Computed values

We ran r²SCAN with the coupling to phonons on DyIrGe [Pnma] and found that its γ (r2SCAN) is 3.00 mJ/(mol K²).